First-principles data

At the r2SCAN level, TiNiIrPt (Pmmm, #47) (remark: metallic, and in good metals electrons carry most of the heat) shows a B/G ratio of 1.86, a longitudinal sound velocity vL of 5.43 km s⁻¹, a shear wave velocity of 3.04 km s⁻¹, an average elastic wave velocity vm of 3.38 km s⁻¹, a Debye temperature θD of 421 K and a minimum phonon thermal conductivity of 1.1 W m-1 K-1.
According to r2SCAN, MoRu5Ga4 (P4/mmm, #123) has an orbital-resolved DOS at EF for Mo 4d (eV⁻¹ per Mo atom) of 1.21, an orbital-resolved DOS at EF for Ru 4d (eV⁻¹ per Ru atom) of 1.16, an orbital-resolved DOS at EF for Ga 4s (eV⁻¹ per Ga atom) of 0.009 and an orbital-resolved DOS at EF for Ga 4p (eV⁻¹ per Ga atom) of 0.12.
According to r2SCAN, YPtAu2 (I-4m2, #119) has an orbital-resolved DOS at EF for Y 4d (eV⁻¹ per Y atom) of 0.38, an orbital-resolved DOS at EF for Pt 5d (eV⁻¹ per Pt atom) of 0.12 and an orbital-resolved DOS at EF for Au 5d (eV⁻¹ per Au atom) of 0.045.
According to r2SCAN, Zn3Ga4Al2 (P3m1, #156) has an imaginary part of the interband dielectric function at 3 eV of 3.7 and an imaginary part of the interband dielectric function at 5 eV of 0.92.